Simulation summary

CrIn2Te6 [P1, triclinic] by r2SCAN+rVV10 (remark: the magnetic order is undecided) => largest atomic moment 3.19 μB, magnetisation 0.00 T, lead of parallel spins over the best other order 0.0 meV per magnetic atom
MoAuN [P4/nmm, tetragonal] by r²SCAN => density 12.22 g/cm³, energy above competing phases 296 meV/atom, cohesive energy 4.68 eV/atom, states at Fermi level 0.46 per eV per atom
Fe3Sc2Si3 [P21/m, monoclinic] by r²SCAN => density 4.82 g/cm³, energy above competing phases 120 meV/atom, cohesive energy 4.97 eV/atom, states at Fermi level 0.53 per eV per atom
sodium bifluoride (NaHF2) [R-3m, rhombohedral] by HSE06 => calculated band gap 9.2 eV
Zr2Hf6C [C2/m, monoclinic], non-spin-polarized by r²SCAN => formation energy -0.2 eV per atom
NiY3O6 [R-3, rhombohedral] by r2SCAN+U (remark: the magnetic order is undecided) => net magnetic moment 0.1 μB per atom
WNiCu2O5 [P21/m, monoclinic] by r2SCAN+U => largest atomic moment 1.70 μB, magnetisation 0.00 T, lead of parallel spins over the best other order -5 meV per magnetic atom
Sn(OH)Br [Pnma] by r2SCAN+rVV10 => net magnetic moment 0.0 μB per atom
Sc4Se5 [P-1, triclinic] by r2SCAN+rVV10 => energy above competing phases -1 meV/atom
Pd4Fe12N3 [P4/mmm, tetragonal] by r²SCAN => bulk modulus 192 GPa
Zr2MoN3 [Cmcm] by r²SCAN => net magnetic moment 0.0 μB per atom
Re3Tc5OsGe [Pm] by r²SCAN => formation energy -0.1 eV per atom
zinc thioaluminate (ZnAl2S4) [Cmc21, orthorhombic] by r²SCAN => density 2.53 g/cm³, energy above competing phases 92 meV/atom, cohesive energy 4.04 eV/atom [lab value: ZnAl2S4 (wurtzite, P63mc): density = 2.65 g/cm³ (direct experimental density, not x-ray)]
Ga4Sc [I4/mmm, tetragonal], non-spin-polarized by r²SCAN => calculated band gap 0.0 eV
AgSbSe [P21/c, monoclinic] by r²SCAN => volume 25 Å³ per atom
Cs2MgV8Si16O46 [P1] by r2SCAN+U+rVV10 => volume 17 Å³ per atom
SnTiMn2 [Fm-3m, cubic] by r²SCAN => formation energy -0.2 eV per atom
Ga [R-3m], no spin by r²SCAN => density 5.31 g/cm³, cohesive energy 2.76 eV/atom, states at Fermi level 0.278 per eV per atom [lab value: Ga (Cmce): density = 5.93 g/cm³ (293 K), cohesive energy = 66 kcal/mol (298 K, heat of sublimation)]
Nb2Sr3As4 [Pnma, orthorhombic] by r²SCAN => volume 28 Å³ per atom
MnBiF6 [P21/m, monoclinic] by r2SCAN+U+rVV10 (remark: the magnetic order is undecided) => net magnetic moment 0.5 μB per atom
Co3PdAs2 [P4mm] by r²SCAN => density 9.11 g/cm³, energy above competing phases 111 meV/atom, cohesive energy 4.10 eV/atom, states at Fermi level 0.43 per eV per atom
Ge2TaO6 [C2/c, monoclinic] by r²SCAN => formation energy -2.2 eV per atom
Ni8Fe4Pa [I4/mmm, tetragonal] by r²SCAN => largest atomic moment 2.93 μB, magnetisation 1.08 T, size of the spin polarisation at Fermi level 50 %, lead of parallel spins over the best other order 41 meV per magnetic atom
CrNiSi2 [R3], no spin by r²SCAN => formation energy -0.3 eV per atom
BeCdO2 [Pca21, orthorhombic], non-spin-polarized by r²SCAN => calculated least direct gap 0.83 eV
MoLa3S6 [Pnnm, orthorhombic] by r2SCAN+rVV10 => largest atomic moment 1.95 μB, magnetisation 0.00 T, lead of parallel spins over the best other order -7 meV per magnetic atom
Na4RuO5 [C2] by r²SCAN => largest atomic moment 0.88 μB, magnetisation 0.00 T
BiYSrBaO6 [P42/n, tetragonal] by r²SCAN => formation energy -2.7 eV per atom
Ba(VO)2(PO4)2·4H2O [P-1, triclinic] by r2SCAN+U (remark: the magnetic order is undecided) => largest atomic moment 0.72 μB, magnetisation 0.09 T, lead of parallel spins over the best other order 0.0 meV per magnetic atom
Ir3ScB(111) surface [Pm-3m, cubic] by r²SCAN => surface energy 2.1 J/m²
MoAl4C3 [P63/mmc] by r²SCAN => volume 12 Å³ per atom
PbSn3Se4 [Pm-3m], (310) surface by r2SCAN+rVV10 => surface energy 0.4 J/m²